DFT results

When In4Ga2P3As3 in P3m1, no. 156 is calculated with DFT-PBEsol, the E_form is -0.22 eV atom⁻¹.
We ran evGW@r²SCAN on nickel(II) selenate in Cmcm, no. 63 (remark: not the ground state) and found that its calculated VBM–CBM gap is 5.51 eV.